Simulation summary

* H abstraction from the hfac ligand, Ir(hfac)(CO)2* → Ir(CF3C(O)CC(CF3)O)(CO)2* + H*, on B-covered Ir(111) (23.0 nm⁻²), 1.61 nm² cell, hfac: hexafluoroacetylacetonate: rev-vdW-DF2 (remark: the layer has a lower arrangement that the search missed; the surface itself rearranges; the layer rearranges into a higher form than its reference, and a lower one may exist; the search may have missed a lower arrangement of the layer) length of the breaking C-H bond in the transition state 1.54 angstrom, magnitude of the TS imaginary frequency with the slab atoms held fixed 1268 cm⁻¹, net Bader charge of the adsorbate at the transition state -2.56 e, E_ZPE(TS) − E_ZPE(IS) -0.17 eV